Calculated properties

Within PBEsol, tetragonal GaCo4Sc5 [No. 123] is found to have an E_form of -0.42 eV per atom.

tetragonal PbSn3 [No. 122] was studied in PET-MAD-S 1.6 (machine-learned potential), where its E_form equals 0.12 eV per atom.

triclinic Al4Ca3SrO10 [No. 1] was studied in N12 (remark: doubtful: it includes the strain energy of another functional's geometry), where its E_form equals -2.97 eV per atom.

tetragonal AuPdZr4 [No. 123] was studied in PBEsol, where its E_form equals -0.47 eV per atom.

Within r²SCAN-L, half-Heusler IrTiAs is found to have an E_form of -0.86 eV per atom.

hexagonal Pt6CaB2 [No. 191] was studied in SG4 (remark: doubtful: it includes the strain energy of another functional's geometry), where its E_form equals -0.51 eV per atom.

Within MACE-MPA-0 (machine-learned potential), TiAl3Co2Cu4 [Amm2] is found to have an E_form of -0.36 eV per atom.

hexagonal Ir3Ti [No. 194] was studied in r2SCAN, where its E_form equals -0.73 eV per atom.